First-principles data

r²SCAN ΔSCF run on a-InGaZnO (In:Ga:Zn = 5:1:6), In atom (with a share of the trapped electrons; neighbours O at 2.10, 2.15, 2.18 and 2.58 Å; nearest metal Zn at 2.65 Å; 4.13 Å from the defect) at interstitial H (charge -1; as a hydroxyl; nearest metals Zn at 2.5 Å, Zn at 2.6 Å, Ga at 2.6 Å, Zn at 2.7 Å and Zn at 3.0 Å) (remark: not checked against measurements; a learned potential made the glass; it may ionize in a larger cell; metals trap two of the electrons, and in HSE06 such forms are almost never as stable as charge +1; includes a lasting rearrangement of the glass; without the cell's charged background, about 0.2 eV higher per unit of positive charge) finished: EB(In 3d) − ⟨EB(In 3d, defect-free film)⟩ = -0.22 eV